Computed values

| Crystal | Space group | Functional | Result |
|---|---|---|---|
| monoclinic CH3KO4S | P2_1/c | r2SCAN+rVV10 | energy above hull 143 meV/atom; cohesive energy 4.19 eV/atom; density 2.21 g/cm³ |
| cubic IrNiMg2 | Fm-3m | r2SCAN | nearest neighbours (Mg–Ir) 2.64 Å; nearest neighbours (Mg–Ni) 2.64 Å |
| Pb5Zr2Ti3O15 | Pmm2 | r2SCAN | density 7.76 g/cm³ |
| triclinic Sn2InAu9 | P-1 | r2SCAN | mean Bader basin volume (Au) 20.0 Å³; mean Bader basin volume (In) 16.1 Å³; mean Bader basin volume (Sn) 20.1 Å³ |
| orthorhombic Al16Pt9Ba2 | Immm | r2SCAN | plasma frequency 4.14 eV; rms Fermi velocity 5.58 ×10⁵ m/s; resistivity times mean free path 17.9 ×10⁻¹⁶ Ω m²; lowest plasma frequency 2.15 eV; highest plasma frequency 5.99 eV; resistivity times mean free path along best axis 9.30 ×10⁻¹⁶ Ω m² |
| Yb3PbO | Pm-3m | HSE06 | calculated band gap 0.00 eV |
| monoclinic V2LiK3F9 | C2/m | HSE06 | calculated band gap 0.00 eV |
| triclinic MnHg2KBr8 | P-1 | r2SCAN+U+rVV10 | sizes of spin moments (with spin-orbit coupling, Mn) 3.99 μB; net spin moment (with spin-orbit coupling) 4.01 μB per formula unit |
| monoclinic SnAl11Mg17 | Cm | r2SCAN | field gradient Vzz (Sn) 3.83 ×10²¹ V/m²; field gradient's asymmetry (Sn) 0.26 |
| SrRhSn5 | P4/mmm | r2SCAN | permittivity at 633 nm (ε1) -7.1; permittivity at 633 nm (ε2) 25 |
| orthorhombic AlYbAsO | Pmc2_1 | r2SCAN shifted to the HSE06 gap | calculated onset above band gap 0.12 eV; onset of direct absorption at 10 per μm 1.51 eV; direct absorption at 589 nm 28 per μm; efficiency of an ideal solar cell 0.5 μm thick by direct absorption 29.3 % |
| tetragonal Al3MnTi4 | P4/mmm | r2SCAN | mean spins with what they induce (Mn) 0.24 μB |